Calculations on hexagonal InGaO3 [P63/mmc] with a photodiode's simulation (drift-diffusion, with HSE06's gap and AMSET on r2SCAN's bands) (remark: for evenly absorbed light, since the calculation absorbs none) yield a photodiode cut-off frequency of 0.91 GHz and a saturation photocurrent density of 204.5 A/cm².
Calculations on the silver magnesium gallium telluride AgMgGaTe₃ [Cm] with a photodiode's simulation (drift-diffusion, with HSE06's gap and AMSET on r2SCAN's bands) yield a photodiode cut-off frequency of 18.69 GHz, a product of 3 dB bandwidth and QE of 18.69 GHz, a saturation photocurrent density of 1186.9 A/cm² and a quantum efficiency under 213 nm illumination of 100 %.